[PBEsol ΔSCF on r²SCAN+rVV10 geometries] amorphous SiO2 with 4.1 Si-CH3 groups/nm², C atom (bonded to 3 H and O; C-O 1.43 Å; one of 2 alike) of intact adsorbed Hf(OMe)4, surface coverage 0.69 nm⁻² (remark: its lab check passed, but had no case like this; one small patch, and a learned potential made the glass): carbon 1s ionisation energy referred to the adsorbate-free surface's vacuum level after calibration against a single measured line = 291.47 eV